Computed values

Mn$_{3}$Co$_{3}$Sn$_{2}$ intermetallic [P$\bar{4}$m2] / DFT (PBEsol) / maximum atom-resolved spin moment: 2.984 μ_B
hcp aluminium / DFT (PBEsol) (remark: without LO-TO splitting) / highest phonon wavenumber at q = 0 (without LO–TO splitting): 312 cm⁻¹
La2RuAl8 [P4/mmm] / MACE-MPA-0 (machine-learned potential) / C$_{44}$: 61.10 GPa
Nb4CN3 [Imm2], +3.6% uniaxial strain along [010] / MACE-MPA-0 (machine-learned potential) / strain energy: 24.61 meV atom⁻¹ / uniaxial stress σ (positive in tension): 19.70 GPa
cesium indium chloride (CsInCl$_{4}$) [P4$_{2}$/nmc], -0.75% biaxial strain in the (001) plane / PET-OMat-S (machine-learned potential) / average volume per atom: 41.0 Å³ per atom
Pd$_{4}$GeSi [P$\bar{6}$m2], at 6 GPa / SCAN / density of states within about 0.2 eV of the Fermi energy: 0.446 states/eV per atom
Ge5SiP6 [Cm], +2.4% uniaxial strain along [100], other dimensions held / PBE+D3(BJ) / strain energy: 1.872 meV atom⁻¹ / uniaxial stress σ (positive in tension): 1.303 GPa
Eu2CrMnBi4 [Imm2] / DFT (PBE) / total magnetic moment per atom: 0.04 Bohr magnetons per atom